1. a-O-In-Ga-Zn (14.3 at.% In, 14.3 at.% Ga and 14.3 at.% Zn, balance O), Ir_{Ga}, mean over sites: r²SCAN (remark: the same calculation in HSE06 failed its lab check; a learned potential made the glass) transition level above valence band (+2/+1) 0.58 eV, transition level above valence band (+1/0) 1.36 eV, transition level above valence band (0/-1) 2.36 eV, transition level above valence band (-1/-2) 2.36 eV, transition level above valence band (0/-2) 2.40 eV